{"compound": "orthorhombic Ru3VZr2Si3", "space_group": "Amm2", "system": "ε_biax = +2.4% in the (001) plane, all other strains zero", "method": "MACE-MPA-0 (machine-learned potential)", "energy relative to the unstrained structure [meV atom⁻¹]": 22.78, "mean in-plane stress (negative in compression) [GPa]": 9.306}
{"compound": "monoclinic Fe2Mn", "space_group": "C2/m", "system": "under biaxial strain of -2.4% in the (010) plane", "method": "PBEsol", "magnetic moment per atom [μ_B/atom]": 0.00}
{"compound": "orthorhombic Ga2In2SeTe3", "space_group": "Fmm2", "method": "PBE", "a [Å]": 6.713, "b lattice parameter [Å]": 11.96, "unit-cell parameter c [Å]": 12.08, "density [g/cm^3]": 5.689, "average nearest-neighbor distance [Å]": 2.770, "minimum distance from Ga to its nearest neighbors [Å]": 2.466}
{"compound": "monoclinic Bi4Ni3", "space_group": "C2/m", "system": "under biaxial strain of +2% in the (001) plane", "method": "PBE", "a [Å]": 13.28, "b lattice parameter [Å]": 4.269, "unit-cell parameter c [Å]": 5.626, "density [g/cm^3]": 10.98, "average nearest-neighbor distance [Å]": 2.750, "minimum distance from Bi to its nearest neighbors [Å]": 2.733}